Simulation summary

hexagonal WMo3Te4S4 (P-6m2, #187) was studied in r²SCAN+rVV10, where its computed band gap in the presence of spin-orbit coupling equals 0.00 eV.
tetragonal MgCo4Sn6 (I-42m, #121) was studied in r2SCAN, where its computed band gap in the presence of spin-orbit coupling equals 0.00 eV.
Within r2SCAN, Ca3Rh4Sb4 (Immm) is found to have a computed band gap in the presence of spin-orbit coupling of 0.00 eV.
ScRhSn2 (Cmcm) was studied in r2SCAN, where its computed band gap in the presence of spin-orbit coupling equals 0.00 eV.
orthorhombic YIrSb (Pnma, #62) was studied in r2SCAN, where its computed band gap in the presence of spin-orbit coupling equals 0.00 eV.
Within HSE06, monoclinic SrBi(CO3)2 (C2/c, #15) is found to have a computed band gap in the presence of spin-orbit coupling of 0.00 eV.
Within HSE06, tetragonal Ca2Lu2CSb2 (I4/mmm, #139) is found to have a computed band gap in the presence of spin-orbit coupling of 0.00 eV.
Within r2SCAN, orthorhombic Zr3Ir2Pd (Cmmm, #65) is found to have a computed band gap in the presence of spin-orbit coupling of 0.00 eV.
monoclinic RhPt6In (C2/m, #12) was studied in r2SCAN, where its computed band gap in the presence of spin-orbit coupling equals 0.00 eV.
orthorhombic Y3Co2Sn7 (Cmmm, #65) was studied in r2SCAN, where its computed band gap in the presence of spin-orbit coupling equals 0.00 eV.
rhombohedral Li4Pu3SbS8 (R-3m, #166) was studied in r2SCAN, where its computed band gap in the presence of spin-orbit coupling equals 0.68 eV.
tetragonal NiCuAu6 (I4/mmm, #139) was studied in r2SCAN, where its computed band gap in the presence of spin-orbit coupling equals 0.00 eV.
Within r2SCAN, orthorhombic HfCo2SiC (Cmcm, #63) is found to have a computed band gap in the presence of spin-orbit coupling of 0.00 eV.
tetragonal Ti4RhIr (P4/mmm, #123) was studied in r2SCAN, where its computed band gap in the presence of spin-orbit coupling equals 0.00 eV.
Within r2SCAN, rhombohedral Hf2AuZn16 (R3m, #160) is found to have a computed band gap in the presence of spin-orbit coupling of 0.00 eV.
Au6ZnAl (I4/mmm) was studied in r2SCAN, where its computed band gap in the presence of spin-orbit coupling equals 0.00 eV.